Relaxed structures from a DFT study of the reaction SiH2(NEt2)2 → SiH2(NEt2)* + NEt2* (dissociative adsorption) on bare α-quartz SiO2(0001), closed by siloxane bridges

They can include metastable forms, forms that only their symmetry keeps from distorting, and reference structures, such as a clean host or a free molecule. Many lattices were held, and may come from another functional. Learned potentials proposed many of the starting structures, and made any amorphous part.

A slab (8 C, 36 H, 2 N, 77 O and 36 Si atoms), relaxed in r2SCAN+rVV10 with the first 56 atoms held:
159
Lattice="12.8783 0 0 -6.4392 11.153 0 0 0 27.5" pbc="T T F"
O 4.898 0.035 6
H 0.004 0.703 6.009
O 0.299 1.628 6
H 8.283 2.296 6.009
O 8.578 3.222 6
H 3.683 3.89 6.009
O 3.978 4.815 6
H -0.916 5.483 6.009
O -0.621 6.408 6
H 7.363 7.076 6.009
O 7.658 8.001 6
H 2.764 8.669 6.009
O 3.058 9.595 6
H -1.836 10.263 6.009
H 6.634 0.006 6.192
H 2.035 1.599 6.192
H 10.314 3.192 6.192
H 5.714 4.786 6.192
H 1.115 6.379 6.192
H -3.484 7.972 6.192
H 4.794 9.565 6.192
O 7.541 0.274 6.441
O 2.942 1.867 6.441
O -1.658 3.46 6.441
O 6.621 5.054 6.441
O 2.022 6.647 6.441
O -2.578 8.24 6.441
O 5.701 9.833 6.441
Si 4.106 0.968 7.098
Si -0.493 2.562 7.098
Si 7.786 4.155 7.098
Si 3.186 5.748 7.098
Si -1.413 7.342 7.098
Si 6.866 8.935 7.098
Si 2.267 10.528 7.098
O 9.677 0.514 7.697
O 5.077 2.107 7.697
O 0.478 3.7 7.697
O 8.757 5.293 7.697
O 4.157 6.887 7.697
O -0.442 8.48 7.697
O -5.042 10.073 7.697
O -0.869 1.538 8.291
O 7.41 3.131 8.291
O 2.81 4.724 8.291
O -1.789 6.317 8.291
O 6.49 7.911 8.291
O 1.891 9.504 8.291
O -2.709 11.097 8.291
Si 10.744 0.739 8.89
Si 6.144 2.333 8.89
Si 1.545 3.926 8.89
Si -3.054 5.519 8.89
Si 5.224 7.113 8.89
Si 0.625 8.706 8.89
Si -3.974 10.299 8.89
O 5.628 5.659 9.45
O -3.564 8.846 9.449
O 6.545 0.881 9.46
O 1.943 2.472 9.456
O 10.225 4.067 9.46
O 1.019 7.25 9.453
O 4.703 10.438 9.456
O 10.155 1.573 10.136
O 5.55 3.166 10.133
O 0.954 4.759 10.137
O -3.644 6.354 10.134
O 4.638 7.947 10.138
O 0.037 9.54 10.137
O -4.567 11.131 10.136
Si 1.86 1.48 10.719
Si 10.142 3.074 10.722
Si 5.542 4.669 10.713
Si 0.937 6.261 10.717
Si -3.652 7.857 10.712
Si 4.623 9.449 10.721
Si 0.024 11.041 10.722
O 7.708 0.242 11.693
O 0.55 1.587 11.671
O 3.106 1.832 11.688
O 8.828 3.178 11.67
O -1.492 3.428 11.694
O 4.224 4.78 11.654
O 6.784 5.019 11.685
O -0.374 6.362 11.671
O 2.182 6.629 11.683
O 7.908 7.976 11.651
O -2.409 8.209 11.686
O 3.311 9.553 11.674
O 5.864 9.814 11.692
O -1.289 11.146 11.673
Si 7.834 0.318 13.309
Si 0.51 1.434 13.297
Si 3.236 1.914 13.303
Si 8.784 3.027 13.297
Si -1.369 3.503 13.31
Si 4.188 4.623 13.279
Si 6.912 5.1 13.303
Si -0.417 6.212 13.297
Si 2.308 6.692 13.298
Si 7.867 7.808 13.274
Si -2.288 8.287 13.301
Si 3.269 9.398 13.299
Si 5.993 9.879 13.308
Si -1.331 10.995 13.298
O 8.864 1.476 13.713
O 4.274 3.07 13.689
O -0.34 4.661 13.716
O 7.958 6.255 13.676
O 3.342 7.844 13.709
O -1.258 9.442 13.713
O -5.851 11.034 13.711
O 2.831 5.266 13.833
O 6.516 8.452 13.842
O 3.762 0.499 13.862
O 6.38 0.598 13.94
O -0.836 2.088 13.862
O 1.782 2.195 13.937
O 7.434 3.681 13.852
O 10.055 3.785 13.938
O 5.453 5.391 13.921
O -1.762 6.871 13.858
O 0.857 6.969 13.937
O -3.746 8.572 13.922
O 1.923 10.055 13.863
O 4.541 10.15 13.948
H 4.864 7.159 16.033
H 3.381 6.245 16.188
H -4.829 10.011 16.205
H 2.998 4.054 16.295
H 7.258 5.507 16.277
H 8.229 7.565 16.295
H 6.43 9.342 16.507
H 4.479 3.132 16.6
C 4.179 6.722 16.771
C -5.444 9.466 16.926
H 3.033 8.546 17.019
C 3.615 3.603 17.078
C 8.055 8.106 17.23
N 4.893 5.703 17.535
H 3.016 2.822 17.557
Si 6.603 5.739 17.594
C 3.591 7.832 17.634
H -3.829 8.254 17.676
H -5.529 10.086 17.823
C 4.074 4.641 18.1
N 7.225 7.26 18.074
H 4.386 8.371 18.154
H 2.905 7.43 18.384
H 6.944 4.638 18.537
H 3.196 5.079 18.597
H 4.654 4.142 18.883
C 6.957 7.743 19.422
H 6.476 8.732 19.39
H 6.217 7.073 19.876
H -3.951 8.524 19.926
C 8.196 7.808 20.308
H 8.678 6.829 20.366
H 7.927 8.123 21.32

A slab (8 C, 36 H, 2 N, 77 O and 36 Si atoms), relaxed in r2SCAN+rVV10 with the first 56 atoms held:
159
Lattice="12.8783 0 0 -6.4392 11.153 0 0 0 27.5" pbc="T T F"
O 4.898 0.035 6
H 0.004 0.703 6.009
O 0.299 1.628 6
H 8.283 2.296 6.009
O 8.578 3.222 6
H 3.683 3.89 6.009
O 3.978 4.815 6
H -0.916 5.483 6.009
O -0.621 6.408 6
H 7.363 7.076 6.009
O 7.658 8.001 6
H 2.764 8.669 6.009
O 3.058 9.595 6
H -1.836 10.263 6.009
H 6.634 0.006 6.192
H 2.035 1.599 6.192
H 10.314 3.192 6.192
H 5.714 4.786 6.192
H 1.115 6.379 6.192
H -3.484 7.972 6.192
H 4.794 9.565 6.192
O 7.541 0.274 6.441
O 2.942 1.867 6.441
O -1.658 3.46 6.441
O 6.621 5.054 6.441
O 2.022 6.647 6.441
O -2.578 8.24 6.441
O 5.701 9.833 6.441
Si 4.106 0.968 7.098
Si -0.493 2.562 7.098
Si 7.786 4.155 7.098
Si 3.186 5.748 7.098
Si -1.413 7.342 7.098
Si 6.866 8.935 7.098
Si 2.267 10.528 7.098
O 9.677 0.514 7.697
O 5.077 2.107 7.697
O 0.478 3.7 7.697
O 8.757 5.293 7.697
O 4.157 6.887 7.697
O -0.442 8.48 7.697
O -5.042 10.073 7.697
O -0.869 1.538 8.291
O 7.41 3.131 8.291
O 2.81 4.724 8.291
O -1.789 6.317 8.291
O 6.49 7.911 8.291
O 1.891 9.504 8.291
O -2.709 11.097 8.291
Si 10.744 0.739 8.89
Si 6.144 2.333 8.89
Si 1.545 3.926 8.89
Si -3.054 5.519 8.89
Si 5.224 7.113 8.89
Si 0.625 8.706 8.89
Si -3.974 10.299 8.89
O 10.323 4.061 9.346
O 1.003 7.215 9.343
O 6.577 0.884 9.42
O 1.931 2.463 9.417
O -3.763 8.817 9.534
O 4.757 10.469 9.47
O 5.765 5.749 9.664
O 5.377 3.193 10.001
O 10.147 1.601 10.129
O 4.553 7.982 10.077
O -4.593 11.136 10.113
O 1.02 4.777 10.17
O -3.586 6.33 10.174
O 0.087 9.541 10.163
Si 10.224 3.129 10.643
Si 1.841 1.478 10.675
Si 0.914 6.312 10.662
Si 4.649 9.453 10.707
Si 0.08 11.066 10.693
Si 5.417 4.597 10.793
Si -3.68 7.814 10.809
O 3.965 5.03 11.425
O 8.921 3.483 11.545
O -0.451 6.432 11.541
O 5.208 0.088 11.63
O 7.782 0.332 11.612
O 0.537 1.602 11.629
O 3.097 1.808 11.625
O -1.376 3.442 11.586
O 2.061 6.926 11.632
O -2.419 8.425 11.632
O 3.363 9.668 11.673
O 5.944 9.695 11.658
O 8.039 7.586 11.96
O 6.274 4.21 12.135
Si 3.92 4.939 13.046
Si 7.923 0.591 13.202
Si 3.221 2.041 13.215
Si 8.914 3.406 13.169
Si -1.216 3.608 13.191
Si -0.504 6.356 13.171
Si 2.134 6.985 13.249
Si -2.275 8.507 13.247
Si 5.191 0.017 13.256
Si 0.526 1.463 13.252
Si 3.3 9.597 13.298
Si 6.062 9.888 13.265
O 4.051 3.375 13.443
O 8.875 1.825 13.537
O -0.229 4.817 13.576
Si 7.967 7.843 13.581
O -5.801 11.069 13.649
O 2.585 5.511 13.708
O -1.868 7.004 13.711
O -1.194 9.615 13.687
O 6.459 0.835 13.823
O -0.781 2.19 13.821
O 10.254 4.01 13.815
O 5.19 5.645 13.791
O 0.666 7.259 13.834
O 3.201 8.059 13.759
O 3.901 0.74 13.869
O 1.781 2.237 13.894
Si 6.256 4.389 13.871
O 6.556 8.521 13.921
O -3.699 8.893 13.89
O 4.631 10.26 13.902
O 2.045 10.397 13.876
O 7.844 4.249 13.952
O 8.123 6.639 14.617
N 5.877 3.687 15.394
H 7.611 2.521 15.519
H 3.984 4.589 15.542
H 5.568 1.064 16.119
C 4.638 3.955 16.132
Si 8.78 6.472 16.133
H -2.846 7.265 16.114
C 6.807 2.853 16.169
H 5.37 7.988 16.207
H 4.088 3.02 16.303
H 9.052 5.049 16.407
H 7.687 8.916 16.421
C 6.172 1.632 16.827
H 7.289 3.463 16.948
C 5.695 8.5 17.116
H 5.38 9.547 17.056
H 6.963 0.975 17.199
H 5.417 5.609 17.265
N 7.692 7.026 17.322
C 7.208 8.405 17.266
C 4.873 4.68 17.45
H 5.538 1.896 17.677
H 3.912 4.923 17.911
H 5.181 8.046 17.968
H 5.444 4.086 18.167
H 7.533 8.955 18.161
H 7.624 5.295 18.478
C 7.606 6.38 18.627
H 6.629 6.608 19.072
H -3.184 6.457 19.206
C 8.721 6.775 19.591
H -4.12 7.857 19.74
H 8.573 6.307 20.569

A slab (8 C, 36 H, 2 N, 77 O and 36 Si atoms), relaxed in r2SCAN+rVV10 with the first 56 atoms held:
159
Lattice="12.8783 0 0 -6.4392 11.153 0 0 0 27.5" pbc="T T F"
O 4.898 0.035 6
H 0.004 0.703 6.009
O 0.299 1.628 6
H 8.283 2.296 6.009
O 8.578 3.221 6
H 3.683 3.89 6.009
O 3.978 4.815 6
H -0.916 5.483 6.009
O -0.621 6.408 6
H 7.363 7.076 6.009
O 7.658 8.001 6
H 2.764 8.669 6.009
O 3.058 9.595 6
H -1.836 10.263 6.009
H 6.634 0.006 6.192
H 2.035 1.599 6.192
H 10.314 3.192 6.192
H 5.714 4.786 6.192
H 1.115 6.379 6.192
H -3.484 7.972 6.192
H 4.794 9.565 6.192
O 7.541 0.274 6.441
O 2.942 1.867 6.441
O -1.658 3.46 6.441
O 6.621 5.053 6.441
O 2.022 6.647 6.441
O -2.578 8.24 6.441
O 5.701 9.833 6.441
Si 4.106 0.968 7.098
Si -0.493 2.562 7.098
Si 7.786 4.155 7.098
Si 3.187 5.748 7.098
Si -1.413 7.341 7.098
Si 6.866 8.935 7.098
Si 2.267 10.528 7.098
O 9.677 0.513 7.697
O 5.077 2.107 7.697
O 0.478 3.7 7.697
O 8.757 5.293 7.697
O 4.157 6.887 7.697
O -0.442 8.48 7.697
O -5.042 10.073 7.697
O -0.869 1.538 8.291
O 7.41 3.131 8.291
O 2.81 4.724 8.291
O -1.789 6.317 8.291
O 6.49 7.911 8.291
O 1.891 9.504 8.291
O -2.709 11.097 8.291
Si 10.744 0.739 8.89
Si 6.144 2.333 8.89
Si 1.545 3.926 8.89
Si -3.054 5.519 8.89
Si 5.225 7.113 8.89
Si 0.625 8.706 8.89
Si -3.974 10.299 8.89
O -3.572 8.844 9.449
O 6.544 0.879 9.456
O 1.944 2.472 9.455
O 10.224 4.065 9.454
O 5.622 5.658 9.453
O 1.025 7.251 9.453
O 4.7 10.436 9.451
O 10.155 1.573 10.135
O 5.552 3.167 10.133
O 0.956 4.76 10.135
O -3.642 6.354 10.135
O 4.636 7.947 10.136
O 0.036 9.54 10.135
O -4.562 11.133 10.136
Si 1.863 1.482 10.72
Si 10.141 3.074 10.717
Si 5.539 4.668 10.717
Si 0.943 6.262 10.717
Si -3.656 7.856 10.714
Si 4.62 9.449 10.717
Si 0.023 11.041 10.72
O 7.706 0.246 11.69
O 0.55 1.586 11.67
O 3.106 1.842 11.691
O 8.827 3.179 11.665
O -1.492 3.431 11.686
O 4.225 4.772 11.666
O 6.784 5.026 11.686
O -0.372 6.365 11.664
O 2.185 6.621 11.689
O 7.907 7.964 11.659
O -2.413 8.219 11.684
O 3.309 9.551 11.669
O 5.865 9.819 11.682
O -1.29 11.145 11.67
Si 7.832 0.32 13.306
Si 0.508 1.434 13.296
Si 3.232 1.916 13.306
Si 8.782 3.027 13.29
Si -1.368 3.506 13.302
Si 4.186 4.623 13.292
Si 6.91 5.101 13.303
Si -0.415 6.215 13.29
Si 2.31 6.693 13.305
Si 7.863 7.805 13.284
Si -2.291 8.291 13.3
Si 3.267 9.4 13.295
Si 5.989 9.882 13.298
Si -1.332 10.997 13.296
O 8.865 1.477 13.709
O 4.264 3.072 13.711
O -0.341 4.664 13.711
O 7.951 6.253 13.695
O 3.342 7.849 13.711
O -1.26 9.445 13.715
O -5.855 11.034 13.711
O 7.433 3.681 13.848
O -1.763 6.872 13.846
O 6.511 8.458 13.835
O 3.759 0.498 13.855
O 6.378 0.602 13.937
O -0.84 2.09 13.856
O 1.778 2.192 13.94
O 10.055 3.787 13.928
O 2.836 5.275 13.853
O 5.456 5.385 13.93
O 0.855 6.974 13.934
O -3.748 8.57 13.927
O 1.919 10.056 13.856
O 4.537 10.161 13.934
H -2.913 5.317 16.003
H -3.364 7.004 16.087
H 2.039 0.213 16.214
H 6.652 7.118 16.317
H 7.061 9.364 16.31
H 9.1 3.314 16.449
H -3.361 9.943 16.373
C -3.092 6.141 16.706
H 7.372 3.497 16.787
H -0.999 6.705 16.767
C -4.116 10.549 16.882
C 8.356 3.373 17.248
C -5.337 9.707 17.232
C -1.811 6.471 17.464
N 8.653 5.837 17.573
Si 7.344 6.938 17.624
H 6.801 10.343 17.744
H 8.37 2.417 17.781
H -3.657 10.992 17.77
N 7.854 8.525 18.023
H -1.481 5.632 18.083
H -1.966 7.334 18.116
C 8.654 4.526 18.203
H 6.412 6.33 18.617
H 9.622 4.352 18.693
H 7.903 4.534 19
H -3.427 9.253 19.194
C -4.399 8.756 19.32
H -4.174 7.775 19.757
H -5.429 10.577 19.928
C -5.26 9.559 20.289
H 6.645 9.081 20.425
H -4.77 9.634 21.263

A slab (8 C, 36 H, 2 N, 77 O and 36 Si atoms), relaxed in r2SCAN+rVV10 with the first 56 atoms held:
159
Lattice="12.8783 0 0 -6.4392 11.153 0 0 0 27.5" pbc="T T F"
O 4.898 0.035 6
H 0.004 0.703 6.009
O 0.299 1.628 6
H 8.283 2.296 6.009
O 8.578 3.221 6
H 3.683 3.89 6.009
O 3.978 4.815 6
H -0.916 5.483 6.009
O -0.621 6.408 6
H 7.363 7.076 6.009
O 7.658 8.001 6
H 2.764 8.669 6.009
O 3.058 9.595 6
H -1.836 10.263 6.009
H 6.634 0.006 6.192
H 2.035 1.599 6.192
H 10.314 3.192 6.192
H 5.714 4.786 6.192
H 1.115 6.379 6.192
H -3.484 7.972 6.192
H 4.794 9.565 6.192
O 7.541 0.274 6.441
O 2.942 1.867 6.441
O -1.658 3.46 6.441
O 6.621 5.053 6.441
O 2.022 6.647 6.441
O -2.578 8.24 6.441
O 5.701 9.833 6.441
Si 4.106 0.968 7.098
Si -0.493 2.562 7.098
Si 7.786 4.155 7.098
Si 3.187 5.748 7.098
Si -1.413 7.341 7.098
Si 6.866 8.935 7.098
Si 2.267 10.528 7.098
O 9.677 0.513 7.697
O 5.077 2.107 7.697
O 0.478 3.7 7.697
O 8.757 5.293 7.697
O 4.157 6.887 7.697
O -0.442 8.48 7.697
O -5.042 10.073 7.697
O -0.869 1.538 8.291
O 7.41 3.131 8.291
O 2.81 4.724 8.291
O -1.789 6.317 8.291
O 6.49 7.911 8.291
O 1.891 9.504 8.291
O -2.709 11.097 8.291
Si 10.744 0.739 8.89
Si 6.144 2.333 8.89
Si 1.545 3.926 8.89
Si -3.054 5.519 8.89
Si 5.225 7.113 8.89
Si 0.625 8.706 8.89
Si -3.974 10.299 8.89
O 5.627 5.656 9.443
O 6.543 0.879 9.456
O 1.94 2.471 9.455
O 10.231 4.067 9.452
O 1.024 7.252 9.456
O -3.57 8.847 9.455
O 4.703 10.439 9.457
O 10.155 1.574 10.134
O 5.553 3.167 10.134
O 0.956 4.761 10.135
O -3.643 6.355 10.135
O 4.639 7.946 10.138
O 0.033 9.54 10.134
O -4.573 11.131 10.132
Si 1.855 1.478 10.717
Si 10.145 3.076 10.716
Si 5.543 4.671 10.709
Si 0.941 6.262 10.72
Si -3.654 7.856 10.719
Si 4.625 9.448 10.721
Si 0.022 11.04 10.719
O 7.706 0.241 11.688
O 0.545 1.586 11.671
O 3.103 1.828 11.683
O 8.828 3.186 11.657
O -1.491 3.429 11.69
O 4.225 4.783 11.65
O 6.787 5.032 11.676
O -0.372 6.365 11.67
O 2.185 6.622 11.69
O 7.91 7.967 11.665
O -2.411 8.212 11.69
O 3.312 9.55 11.672
O 5.866 9.808 11.694
O -1.29 11.147 11.671
Si 7.835 0.32 13.304
Si 0.507 1.437 13.298
Si 3.233 1.912 13.297
Si 8.783 3.029 13.281
Si -1.371 3.507 13.306
Si 4.189 4.624 13.275
Si 6.913 5.102 13.293
Si -0.415 6.214 13.296
Si 2.311 6.692 13.306
Si 7.868 7.808 13.291
Si -2.287 8.288 13.307
Si 3.268 9.398 13.297
Si 5.993 9.88 13.31
Si -1.329 10.996 13.297
O 8.871 1.477 13.694
O 4.271 3.07 13.679
O -0.339 4.662 13.712
O 7.949 6.254 13.695
O 3.344 7.846 13.714
O -1.254 9.444 13.712
O -5.855 11.038 13.715
O 7.426 3.674 13.831
O 3.764 0.501 13.86
O 6.381 0.604 13.936
O -0.84 2.092 13.861
O 1.782 2.196 13.933
O 10.05 3.789 13.928
O 2.842 5.272 13.85
O 5.457 5.39 13.912
O -1.76 6.872 13.858
O 0.858 6.97 13.938
O 6.522 8.462 13.857
O -3.742 8.569 13.935
O 1.92 10.055 13.856
O 4.538 10.157 13.942
H 5.767 3.247 16.012
H 4.379 4.306 16.184
H 4.423 6.559 16.226
H 9.399 0.266 16.269
H 8.314 4.769 16.338
H 7.695 0.759 16.396
H 9.313 2.712 16.356
C 5.118 3.728 16.754
H 5.92 7.313 16.774
C 8.658 0.741 16.918
H 3.768 2.037 16.912
C 4.962 6.907 17.111
C 9.102 2.154 17.274
C 4.401 2.652 17.561
Si 7.617 4.5 17.627
N 5.911 4.641 17.569
H 4.382 7.721 17.56
H 8.545 0.112 17.805
H 10.057 2.102 17.82
N 8.106 2.906 18.023
H 5.125 1.999 18.055
C 5.184 5.779 18.115
H 3.762 3.094 18.33
H 4.216 5.432 18.504
H 8.012 5.536 18.624
H 5.74 6.165 18.976
H 7.246 1.357 19.168
C 7.704 2.347 19.309
H 6.907 2.984 19.711
H 9.614 1.551 19.993
C 8.836 2.243 20.324
H 9.3 3.22 20.486
H 8.457 1.878 21.283

A slab (8 C, 36 H, 2 N, 77 O and 36 Si atoms), relaxed in r2SCAN+rVV10 with the first 56 atoms held:
159
Lattice="12.8783 0 0 -6.4392 11.153 0 0 0 27.5" pbc="T T F"
O 4.898 0.035 6
H 0.004 0.703 6.009
O 0.299 1.628 6
H 8.283 2.296 6.009
O 8.578 3.221 6
H 3.683 3.89 6.009
O 3.978 4.815 6
H -0.916 5.483 6.009
O -0.621 6.408 6
H 7.363 7.076 6.009
O 7.658 8.001 6
H 2.764 8.669 6.009
O 3.058 9.595 6
H -1.836 10.263 6.009
H 6.634 0.006 6.192
H 2.035 1.599 6.192
H 10.314 3.192 6.192
H 5.714 4.786 6.192
H 1.115 6.379 6.192
H -3.484 7.972 6.192
H 4.794 9.565 6.192
O 7.541 0.274 6.441
O 2.942 1.867 6.441
O -1.658 3.46 6.441
O 6.621 5.053 6.441
O 2.022 6.647 6.441
O -2.578 8.24 6.441
O 5.701 9.833 6.441
Si 4.106 0.968 7.098
Si -0.493 2.562 7.098
Si 7.786 4.155 7.098
Si 3.187 5.748 7.098
Si -1.413 7.341 7.098
Si 6.866 8.935 7.098
Si 2.267 10.528 7.098
O 9.677 0.513 7.697
O 5.077 2.107 7.697
O 0.478 3.7 7.697
O 8.757 5.293 7.697
O 4.157 6.887 7.697
O -0.442 8.48 7.697
O -5.042 10.073 7.697
O -0.869 1.538 8.291
O 7.41 3.131 8.291
O 2.81 4.724 8.291
O -1.789 6.317 8.291
O 6.49 7.911 8.291
O 1.891 9.504 8.291
O -2.709 11.097 8.291
Si 10.744 0.739 8.89
Si 6.144 2.333 8.89
Si 1.545 3.926 8.89
Si -3.054 5.519 8.89
Si 5.225 7.113 8.89
Si 0.625 8.706 8.89
Si -3.974 10.299 8.89
O 10.229 4.064 9.447
O 5.628 5.658 9.448
O 6.542 0.879 9.457
O 1.942 2.472 9.456
O 1.024 7.251 9.453
O -3.573 8.846 9.456
O 4.704 10.439 9.456
O 10.153 1.572 10.134
O 5.556 3.169 10.135
O 0.957 4.761 10.136
O -3.641 6.354 10.137
O 4.636 7.946 10.136
O 0.034 9.54 10.135
O -4.572 11.132 10.131
Si 1.855 1.478 10.717
Si 10.144 3.075 10.711
Si 5.543 4.672 10.714
Si 0.941 6.263 10.718
Si -3.655 7.856 10.72
Si 4.624 9.448 10.72
Si 0.022 11.041 10.72
O 7.707 0.243 11.688
O 0.544 1.585 11.669
O 3.102 1.826 11.686
O 8.827 3.186 11.651
O -1.487 3.428 11.679
O 4.223 4.783 11.654
O 6.782 5.035 11.687
O -0.373 6.368 11.666
O 2.184 6.627 11.689
O 7.91 7.96 11.669
O -2.412 8.217 11.691
O 3.312 9.553 11.672
O 5.869 9.806 11.69
O -1.288 11.147 11.674
Si 7.836 0.324 13.303
Si 0.504 1.436 13.295
Si 3.229 1.91 13.3
Si 8.785 3.034 13.276
Si -1.366 3.509 13.294
Si 4.18 4.627 13.279
Si 6.908 5.101 13.305
Si -0.416 6.216 13.292
Si 2.308 6.698 13.305
Si 7.868 7.807 13.295
Si -2.288 8.288 13.307
Si 3.269 9.403 13.298
Si 5.994 9.879 13.306
Si -1.328 10.996 13.3
O 8.87 1.483 13.696
O 4.259 3.074 13.685
O -0.333 4.663 13.703
O 7.941 6.256 13.71
O 3.342 7.851 13.715
O -1.255 9.444 13.715
O -5.856 11.038 13.714
O 7.434 3.677 13.835
O 2.834 5.278 13.85
O 3.765 0.502 13.863
O 6.383 0.603 13.938
O -0.844 2.093 13.856
O 1.777 2.195 13.933
O 10.055 3.798 13.911
O 5.45 5.38 13.927
O -1.763 6.869 13.854
O 0.854 6.978 13.934
O 6.519 8.462 13.856
O -3.742 8.57 13.936
O 1.924 10.062 13.86
O 4.541 10.161 13.937
H 5.67 2.915 15.67
H 10.786 0.614 16.215
H 6.268 6.612 16.155
H 9.033 0.769 16.394
H 7.092 2.202 16.413
H 10.29 2.992 16.351
H 9.023 4.938 16.419
C 6.184 2.774 16.63
H 4.68 4.731 16.652
C 9.992 0.932 16.895
H 5.041 0.998 17.098
C 5.836 6.463 17.148
N 6.578 4.07 17.169
H 4.941 7.087 17.223
C 10.174 2.4 17.263
C 5.47 5.002 17.369
C 5.29 1.96 17.558
Si 8.226 4.392 17.554
H 10.024 0.283 17.774
H 4.35 2.48 17.765
H 11.118 2.512 17.82
H 6.551 6.821 17.891
N 9.058 2.967 18.009
H 5.023 4.888 18.369
H 5.786 1.765 18.513
H 8.209 5.394 18.655
H 8.326 1.269 19.035
C 8.688 2.288 19.245
H 7.833 2.823 19.675
H 10.657 1.634 19.91
C 9.812 2.226 20.271
H 10.178 3.231 20.5
H 9.459 1.764 21.197

A slab (8 C, 36 H, 2 N, 77 O and 36 Si atoms), relaxed in r2SCAN+rVV10 with the first 56 atoms held:
159
Lattice="12.8783 0 0 -6.4392 11.153 0 0 0 27.5" pbc="T T F"
O 4.898 0.035 6
H 0.004 0.703 6.009
O 0.299 1.628 6
H 8.283 2.296 6.009
O 8.578 3.222 6
H 3.683 3.89 6.009
O 3.978 4.815 6
H -0.916 5.483 6.009
O -0.621 6.408 6
H 7.363 7.076 6.009
O 7.658 8.001 6
H 2.764 8.669 6.009
O 3.058 9.595 6
H -1.836 10.263 6.009
H 6.634 0.006 6.192
H 2.035 1.599 6.192
H 10.314 3.192 6.192
H 5.714 4.786 6.192
H 1.115 6.379 6.192
H -3.484 7.972 6.192
H 4.794 9.565 6.192
O 7.541 0.274 6.441
O 2.942 1.867 6.441
O -1.658 3.46 6.441
O 6.621 5.054 6.441
O 2.022 6.647 6.441
O -2.578 8.24 6.441
O 5.701 9.833 6.441
Si 4.106 0.968 7.098
Si -0.493 2.562 7.098
Si 7.786 4.155 7.098
Si 3.186 5.748 7.098
Si -1.413 7.342 7.098
Si 6.866 8.935 7.098
Si 2.267 10.528 7.098
O 9.677 0.514 7.697
O 5.077 2.107 7.697
O 0.478 3.7 7.697
O 8.757 5.293 7.697
O 4.157 6.887 7.697
O -0.442 8.48 7.697
O -5.042 10.073 7.697
O -0.869 1.538 8.291
O 7.41 3.131 8.291
O 2.81 4.724 8.291
O -1.789 6.317 8.291
O 6.49 7.911 8.291
O 1.891 9.504 8.291
O -2.709 11.097 8.291
Si 10.744 0.739 8.89
Si 6.144 2.333 8.89
Si 1.545 3.926 8.89
Si -3.054 5.519 8.89
Si 5.224 7.113 8.89
Si 0.625 8.706 8.89
Si -3.974 10.299 8.89
O 5.623 5.656 9.447
O 6.543 0.879 9.456
O 1.942 2.472 9.457
O 10.231 4.065 9.45
O 1.024 7.253 9.457
O -3.57 8.846 9.455
O 4.705 10.438 9.457
O 10.156 1.573 10.136
O 5.554 3.166 10.136
O 0.955 4.76 10.136
O -3.642 6.353 10.137
O 4.638 7.947 10.138
O 0.032 9.539 10.134
O -4.57 11.132 10.134
Si 1.858 1.479 10.719
Si 10.146 3.076 10.714
Si 5.541 4.67 10.713
Si 0.941 6.261 10.72
Si -3.654 7.856 10.719
Si 4.624 9.449 10.722
Si 0.021 11.04 10.718
O 7.706 0.238 11.688
O 0.547 1.585 11.672
O 3.104 1.831 11.687
O 8.828 3.188 11.654
O -1.491 3.43 11.688
O 4.224 4.776 11.658
O 6.785 5.033 11.68
O -0.371 6.365 11.671
O 2.185 6.621 11.69
O 7.91 7.967 11.665
O -2.41 8.212 11.691
O 3.312 9.553 11.673
O 5.867 9.809 11.694
O -1.292 11.146 11.669
Si 7.834 0.32 13.303
Si 0.506 1.436 13.298
Si 3.232 1.912 13.301
Si 8.782 3.03 13.278
Si -1.371 3.507 13.304
Si 4.188 4.622 13.283
Si 6.911 5.101 13.298
Si -0.414 6.213 13.298
Si 2.312 6.692 13.306
Si 7.868 7.807 13.291
Si -2.287 8.287 13.307
Si 3.268 9.4 13.299
Si 5.993 9.879 13.31
Si -1.331 10.995 13.295
O 8.871 1.478 13.69
O 4.268 3.069 13.693
O -0.34 4.662 13.714
O 7.949 6.254 13.696
O 3.343 7.848 13.713
O -1.254 9.444 13.713
O -5.856 11.037 13.717
O 7.425 3.671 13.831
O 3.763 0.499 13.861
O 6.38 0.604 13.933
O -0.841 2.092 13.86
O 1.78 2.195 13.935
O 10.05 3.79 13.925
O 2.841 5.273 13.854
O 5.456 5.388 13.92
O -1.76 6.871 13.859
O 0.858 6.97 13.939
O 6.521 8.461 13.856
O -3.742 8.568 13.935
O 1.922 10.058 13.86
O 4.539 10.157 13.944
H 5.856 3.311 16.079
H 8.348 4.906 16.189
H 4.068 6.441 16.216
H 4.393 4.257 16.262
H 9.033 0.408 16.389
H 7.488 1.288 16.364
H 9.43 2.866 16.427
H 5.544 7.387 16.406
C 5.222 3.807 16.825
C 4.706 6.942 16.95
C 8.375 1.067 16.965
H 4.066 2.023 17.255
C 9.103 2.355 17.338
H 4.12 7.746 17.405
Si 7.699 4.781 17.521
N 5.988 4.863 17.479
C 4.673 2.762 17.789
H 8.05 0.515 17.851
H 10.023 2.109 17.89
C 5.207 5.969 18.013
N 8.285 3.282 18.107
H 5.492 2.239 18.288
H 8.074 5.939 18.381
H 4.043 3.222 18.556
H 4.351 5.573 18.58
H 5.829 6.511 18.733
C 8.038 2.918 19.497
H 7.728 1.866 19.563
H 7.179 3.501 19.854
H 10.102 2.576 20.101
C 9.234 3.162 20.412
H 9.516 4.218 20.396
H 8.996 2.882 21.443
